Calculated properties

MgScS$_{2}$ [R-3m]
functional: PET-OMAD-S (machine-learned potential)
bulk modulus K: 88 GPa

TiAgAl [P6$_{3}$/mmc]
functional: r2SCAN
bulk modulus K: 121 GPa

WCo$_{8}$ [I4/mmm]
functional: PBEsol
bulk modulus K: 257 GPa

CaY$_{2}$Au$_{2}$AgIn$_{3}$ [Ima2]
functional: PET-MAD-S 1.6 (machine-learned potential)
bulk modulus K: 67 GPa

Mg$_{2}$Pt$_{9}$Pd [P4/mmm]
functional: PBEsol
bulk modulus K: 231 GPa

Ti$_{2}$Cr$_{2}$C$_{3}$N [R-3m]
functional: PBEsol
bulk modulus K: 316 GPa

Zr$_{2}$CoPtSi$_{2}$ [C2/m]
functional: PET-OMat-S (machine-learned potential)
bulk modulus K: 173 GPa

BaAg$_{2}$SiSe$_{4}$ [I-42m]
functional: PET-MAD-S 1.6 (machine-learned potential)
bulk modulus K: 43 GPa

MgSn2Cl6 [C2/m]
functional: r2SCAN+rVV10
bulk modulus K: 19 GPa

TiFe$_{4}$Ir [F-43m]
functional: PBEsol
bulk modulus K: 220 GPa

Ti8CuPdZn2 [I4/mmm]
functional: PBEsol
bulk modulus K: 134 GPa

Ta$_{3}$W$_{3}$Ru$_{2}$ [Immm]
functional: PBEsol
bulk modulus K: 275 GPa